DFT results

FeB-type YNi (space group Pnma) (element: Ni, hole: whole) was studied in r2SCAN, with a whole hole, where its first inflection of the Ni K edge with a whole hole equals 8340.5 eV, its first peak of the Ni K edge with a whole hole equals 8341.5 eV, its cross-section at the first peak of the Ni K edge with a whole hole equals 0.021 Mb and its tallest peak of the Ni K edge with a whole hole equals 8354.5 eV.